DFT results

r2SCAN gives As2O6S in C2/c, #15 (remark: doubtful) a reciprocal of the direction-averaged inverse hole effective mass of 2.704 m₀.
AK13 gives 3R-molybdenum diselenide in R3m, #160 (-2.4% uniaxial strain along [0001], other dimensions held) a calculated direct band gap of 1.442 eV. In the lab, unstrained MoSe2 (P63/mmc) shows a smallest direct gap of 1.57 eV (300 K, A exciton transition energy, exciton binding not added).
HSE06 gives As2CuPtSr2 in P-6m2, #187 a near-Fermi-level density of states (DOS, window half-width ≈ 0.2 eV) of 0.232 states/eV per atom, a polycrystalline shear modulus in the Voigt-Reuss-Hill approximation of 37.92 GPa, a Young's modulus E in the Hill approximation of 96.23 GPa, an elastic tensor component C11 of 152.3 GPa, an elastic tensor component C12 of 72.23 GPa and an elastic tensor component C13 of 28.65 GPa.
HSE06 predicts that VCr2 in Fd-3m has a lowest optical phonon frequency at Γ (imaginary shown as negative) of 214.4 1/cm.
PBE0 gives CdCu2SSe3Si in Cm, #8 (-1.6% uniaxial strain along [100]) a lowest optical phonon frequency at Γ (imaginary shown as negative) of 51.86 1/cm.
HSE06 predicts that As3Sn in Pmm2, #25 has a calculated electronic band gap of 0.0 eV.
LDA gives Al2Ga2InN5 in Imm2, #44 a calculated electronic band gap of 1.5 eV.
PBEsol predicts that InGa3PSb3 in P3m1 (-1% uniaxial strain along [0001]) has a lowest optical phonon frequency at Γ (imaginary shown as negative) of 27.08 1/cm.
HISS gives C3Ti2W2 in C2/m, #12 a near-Fermi-level density of states (DOS, window half-width ≈ 0.2 eV) of 0.247 states/eV per atom.
PET-MAD-S 1.6 (machine-learned potential) gives CdGaSbTe in Cm a volume of 32 Å3/atom.
rev-vdW-DF2 gives antiperovskite Cr3NPt a near-Fermi-level density of states (DOS, window half-width ≈ 0.4 eV) of 1.282 states/eV per atom.
r2SCAN gives barium hexafluorostannate in R-3m, #166 (+1% uniaxial strain along [11-20]) a ⟨ε⊥⟩ of -0.272 %.
r2SCAN+D4 gives AlBrS in Pmn21, #31 (on the lattice of GaSBr) a calculated direct band gap of 3.180 eV.
r2SCAN predicts that Ba3MgO in Pm-3m, #221 has a bulk modulus B of 29 GPa.
PBEsol gives Au6CaLi2Mg3 in Cmmm, #65 (remark: doubtful: it relaxed to a cell whose proportions differ from the given one's by over 8%) a near-Fermi-level density of states (DOS, window half-width ≈ 0.4 eV) of 0.315 states/eV per atom, a highest phonon frequency at q = 0 for the cell used in the calculation of 315.3 1/cm and a mixing energy relative to CaMgAu2 and LiMgAu2 in the P4/mmm structure of 38.01 meV per atom.
HISS+SOC predicts that eta-AuSn4 in Ccce, #68 (+1.6% biaxial strain in the (010) plane, other dimensions held) has a calculated electronic band gap of 0.0 eV.
HISS predicts that AsAu2Ba4P in P2/m, #10 (remark: doubtful) has a conduction-band effective mass of 0.33 m₀.
HSE06 predicts that Al3N4Sc in Amm2, #38 has a calculated electronic band gap of 4.4 eV.
PET-OMat-S (machine-learned potential) gives GeMoSi in P4/mmm, #123 a polycrystalline shear modulus in the Voigt-Reuss-Hill approximation of 141.7 GPa, a Young's modulus E in the Hill approximation of 335.5 GPa, an elastic tensor component C11 of 326.5 GPa, an elastic tensor component C12 of 112.3 GPa, an elastic tensor component C13 of 81.11 GPa and an elastic tensor component C33 of 389.2 GPa.
HSE12+SOC gives TlTeS in P1 a calculated electronic band gap of 1.8 eV.
HSE06 gives AgMgSr in P4/nmm, #129 (on the lattice of SrMgZn) a near-Fermi-level density of states (DOS, window half-width ≈ 0.2 eV) of 0.661 states/eV per atom.
PBEsol gives CsF7Lu2 in Cmmm, #65 a mean electronic dielectric constant ε∞ of 2.374 and a mean long-wavelength refractive index of 1.541.
r2SCAN predicts that Bi2Ga4PSb in R3m, #160 has a near-Fermi-level density of states (DOS, window half-width ≈ 0.2 eV) of 0.073 states/eV per atom.
SOGGA predicts that As2CaRb2Sr in P-4m2, #115 (remark: doubtful) has a mean electronic dielectric constant ε∞ of 6.197 and a mean long-wavelength refractive index of 2.490.